{"compound": "diffusion of the interstitial O along the coincidence interface of C54 TiSi2(001) with Ru(0001)", "system": "matched at 1:3 surface cells, rotated by 29.9°, Ru strained by 2% and 1.4%, with a the shortest axis and c the longest", "method": "DFT-PBEsol", "remark": "the same calculation in r2SCAN missed its lab check; an idealized interface", "E_seg relative to the same defect in bulk TiSi2 (negative = bound) [eV]": -0.58}